Computed values

According to r2SCAN, an O atom (bonded to 2 Ga and 2 Zn; 3.73 Å from the defect) at interstitial H (charge +1; as a hydroxyl; nearest metals Ga at 2.4 Å, Zn at 2.6 Å, Zn at 2.6 Å, Ga at 2.6 Å and Zn at 2.7 Å) in gallium zinc oxide (amorphous, 1 Ga per 1 Zn) (remark: such values missed their lab check; a learned potential made the glass) has a ¹⁷O quadrupole coupling C_Q (eQV_zz/h) of 3.78 MHz and an EFG asymmetry parameter η of 0.57.

According to PBEsol ΔSCF on r2SCAN+rVV10 geometries, a Si atom (in H6NSi2; bonded to 3 H and N; one of 2 alike) of reacted trisilylamine (split into H6NSi2 (on Hf) and SiH3 (on O)) on surface-fluorinated monoclinic HfO2(001) bearing 7.6 bridging fluorine atoms per square nanometer (surface concentration Γ = 0.95 nm⁻²) (remark: its lab check passed, but had no case like this; one of several forms of this termination; the surface is metastable, as it has a lower form; other products may be lower) has an EB(Si 2p3/2) (adsorbate-free surface E_vac = 0, calibrated to one experimental line) of 106.15 eV.